{"formula": "CaAsS3", "sg": "R-3", "xc": "rev-vdW-DF2", "volume [Å³ per atom]": 24.7}
{"formula": "cubic CrNi3S4", "sg": "P-43m", "xc": "PET-OMat-S (machine-learned potential)", "volume [Å³ per atom]": 17.5}